{"formula": "WAs2", "sg": "C2/m", "xc": "GGA-PBE", "mean W-site bond distance (CN = 11) [Å]": 2.821}
{"formula": "AlWB₃", "sg": "Cm", "xc": "GGA-PBEsol", "mean W-site bond distance (CN = 11) [Å]": 2.389}